Simulation summary

Within dielectric-dependent range-separated hybrid r²SCAN, S-site Pd in free-standing 1T-SnS2 single layer (remark: such values missed their lab check) is found to have a transition level above valence band (+1/0) of 1.26 eV, a transition level below conduction band (+1/0) of 2.32 eV, a transition level relative to the vacuum level (+1/0) of -6.76 eV, a transition level above valence band (0/-1) of 3.30 eV, a transition level below conduction band (0/-1) of 0.28 eV and a transition level relative to the vacuum level (0/-1) of -4.72 eV.
Within r²SCAN with HSE06 band edges, the K_Ge defect in α-germanium (remark: an unsure finite-size correction; a charge may not be stable; not converged with the cell's size; spin-orbit coupling matters here, and is left out; this method missed its lab check) is found to have a transition level above valence band (-1/-2) of 0.54 eV, a transition level below conduction band (-1/-2) of 0.22 eV, a transition level above valence band (-2/-3) of 0.74 eV and a transition level below conduction band (-2/-3) of 0.01 eV.
The Re_Si defect in beta-silicon nitride (P63/m) (net spin 1 μB at charge +2 and 2 μB at charge +1) was studied in DD-r²SCAN, where its transition level above valence band (+2/+1) equals 1.14 eV and its transition level below conduction band (+2/+1) equals 5.81 eV.
The H_i–H_i complex in monoclinic hafnium oxide (P21/c) (net spin 1 μB at charge +1 and 0 μB at charge 0, in a metastable form at charge +1) was studied in DD-r²SCAN (remark: one charge is never the lowest (negative U)), where its transition level above valence band (+1/0) equals 1.92 eV and its transition level below conduction band (+1/0) equals 4.66 eV.
Interstitial Cl in ScAl7N8 (Cm) (an ordered alloy) was studied in r²SCAN with HSE06 band edges (remark: a lower state may be missing; not converged with the cell's size; the host's gap may be too narrow), where its transition level above valence band (0/-1) equals 3.06 eV and its transition level below conduction band (0/-1) equals 2.29 eV.
Within DD-RSH-CAM, the C_W defect in 2H-tungsten diselenide (remark: a charge may not be stable) is found to have a transition level above valence band (+1/0) of 0.06 eV, a transition level below conduction band (+1/0) of 1.45 eV, a transition level above valence band (-1/-2) of 1.24 eV and a transition level below conduction band (-1/-2) of 0.27 eV.
The Rh_Si defect in sinoite (disilicon dinitride oxide) was studied in DD-RSH-CAM (remark: less sure for a partly filled d or f shell; the host's gap may be too wide), where its transition level above valence band (-2/-3) equals 6.57 eV, its transition level below conduction band (-2/-3) equals 1.54 eV, its transition level above valence band (-3/-4) equals 7.14 eV and its transition level below conduction band (-3/-4) equals 0.97 eV.
The Co_i defect in zinc telluride (ZnTe) (F-43m) was studied in r²SCAN+rVV10 with HSE06 band edges (remark: a lower state may be missing; spin-orbit coupling matters here, and is left out; less sure for a partly filled d or f shell; a charge may not be stable), where its transition level above valence band (0/-1) equals 2.17 eV, its transition level below conduction band (0/-1) equals 0.15 eV, its transition level above valence band (-1/-2) equals 2.24 eV and its transition level below conduction band (-1/-2) equals 0.09 eV.
Within DD-r²SCAN, the Ge_Y defect in bixbyite yttrium oxide (in its lowest form at each charge) (remark: its two charges lie on unlike sites or axes; not checked against measurements) is found to have a transition level above valence band (+1/-1) of 4.56 eV, a pressure coefficient of the transition level's height above the valence band (+1/-1) of 51 meV/GPa and a pressure coefficient of the transition level's depth below the conduction band (+1/-1) of -22 meV/GPa.
(Sn_WV_S) pair in suspended monolayer 2H-WS2 was studied in r²SCAN+rVV10+SOC (remark: such values missed their lab check), where its transition level above valence band (+1/0) equals -0.12 eV, its transition level below conduction band (+1/0) equals 1.83 eV, its transition level relative to the vacuum level (+1/0) equals -5.85 eV, its transition level above valence band (0/-1) equals 0.78 eV, its transition level below conduction band (0/-1) equals 0.93 eV and its transition level relative to the vacuum level (0/-1) equals -4.95 eV.
Within DD-r²SCAN, the La_Hf–H_i complex in HZO (HfZrO4) (Pc) (an ordered alloy, in its lowest form at each charge) (remark: not checked against measurements) is found to have a transition level above valence band (0/-2) of 4.22 eV, a pressure coefficient of the transition level's height above the valence band (0/-2) of 4 meV/GPa and a pressure coefficient of the transition level's depth below the conduction band (0/-2) of 9 meV/GPa.
Within HISS, interstitial Ti in 4H-SiC (P63mc) (net spin 0 μB at charge +4 and 1 μB at charge +3) (remark: an unsure charge correction; this method missed its lab check) is found to have a transition level above valence band (+4/+3) of 0.21 eV and a transition level below conduction band (+4/+3) of 3.47 eV.
interstitial In in a-Si:H with 10 at.% H (mean over cells' lowest sites) was studied in PBEsol on r²SCAN geometries (remark: not checked against measurements; a learned potential made the glass; this method may prefer other sites; charge or spin leaves the guest in some cells; inside a band), where its transition level above valence band (+3/+1) equals -0.29 eV.
Interstitial Rh in wurtzite GaN (P63mc) (net spin 0 μB at charge +3 and 1 μB at charge +2) was studied in HSE06, where its transition level above valence band (+3/+2) equals 0.97 eV and its transition level below conduction band (+3/+2) equals 2.24 eV.
Within G0W0@r²SCAN + r²SCAN relaxation energies, the Sb_Al defect in zinc blende aluminum phosphide (F-43m) (remark: not converged with the cell's size; not checked against measurements) is found to have a transition level above valence band (+2/+1) of 1.37 eV and a transition level above valence band (+1/0) of 1.89 eV.
Within r²SCAN with HSE06 band edges, Pt on Si's site in α-quartz SiO2 (P3221) (remark: spin-orbit coupling matters here, and is left out; less sure for a partly filled d or f shell; a charge may not be stable; an unsure finite-size correction; the carriers may be the host's own; the host's gap may be too narrow) is found to have a transition level above valence band (+2/+1) of 0.15 eV and a transition level below conduction band (+2/+1) of 7.65 eV.
The Hf_In–Li_Zn complex in IGZO (InGaZnO4) (P2/m) (with its cations ordered, in its lowest form at each charge) was studied in HSE06 (remark: not checked against measurements), where its transition level above valence band (+1/0) equals 0.27 eV, its pressure coefficient of the transition level's height above the valence band (+1/0) equals -20 meV/GPa and its pressure coefficient of the transition level's depth below the conduction band (+1/0) equals 43 meV/GPa.
Se-site P in free-standing 1T-HfSe2 single layer was studied in rev-vdW-DF2 (remark: depends on the cell's size; one charge is never the lowest in HSE06 (negative U); such values missed their lab check), where its transition level above valence band (+1/0) equals -0.62 eV, its transition level below conduction band (+1/0) equals 1.19 eV and its transition level relative to the vacuum level (+1/0) equals -6.31 eV.
The Cl_O defect in α-gallium oxide (R-3c) was studied in r²SCAN with HSE06 band edges + a hydrogenic model with r²SCAN's band mass (remark: the host's gap may be too narrow; this method missed its lab check), where its transition level above valence band (+1/0) equals 4.62 eV and its transition level below conduction band (+1/0) equals 0.02 eV.
Mo_ads on the Se surface of free-standing monolayer 2H-MoSSe (Janus) was studied in r²SCAN+rVV10 (remark: the same atoms are lower as another defect; such values missed their lab check), where its transition level above valence band (+1/0) equals 0.72 eV, its transition level below conduction band (+1/0) equals 0.94 eV and its transition level relative to the vacuum level (+1/0) equals -5.16 eV.
Within r2SCAN, the v_As defect in cubic boron arsenide (in its lowest form at each charge) (remark: the same atoms are lower as another defect; not checked against measurements) is found to have a transition level above valence band (+1/0) of 0.50 eV, a pressure coefficient of the transition level's height above the valence band (+1/0) of -5 meV/GPa and a pressure coefficient of the transition level's depth below the conduction band (+1/0) of -2 meV/GPa.
The Ca_Zr defect in baddeleyite (zirconia) (net spin 0 μB at charge 0 and 1 μB at charge -1) was studied in HISS (remark: one charge is never the lowest (negative U); this method missed its lab check), where its transition level above valence band (0/-1) equals 2.15 eV and its transition level below conduction band (0/-1) equals 3.99 eV.
The Ru_i defect in sapphire (alumina) (in its lowest form at each charge) was studied in DD-r²SCAN (remark: not checked against measurements), where its transition level above valence band (+2/+1) equals 6.45 eV, its pressure coefficient of the transition level's height above the valence band (+2/+1) equals 5 meV/GPa and its pressure coefficient of the transition level's depth below the conduction band (+2/+1) equals 46 meV/GPa.
In the lab, BN (h-BN, P63/mmc) shows a defect level below the conduction band of 1.2 eV (film, for Si, donor, approximate, measured above 700 K, temperature-dependent resistivity). In the lab, BN (hexagonal, P63/mmc) shows a defect level below the conduction band of 1.2 eV (film, for Si, donor, measured above 700 K, temperature-dependent resistivity). Within HSE06, Si on N's site in h-BN (P63/mmc) (remark: the host's gap may be too narrow; not checked against measurements) is found to have a transition level above valence band (+3/+1) of 0.33 eV, a transition level below conduction band (+3/+1) of 5.19 eV, a transition level above valence band (+1/0) of 2.11 eV, a transition level below conduction band (+1/0) of 3.41 eV, a transition level above valence band (0/-1) of 2.95 eV and a transition level below conduction band (0/-1) of 2.56 eV.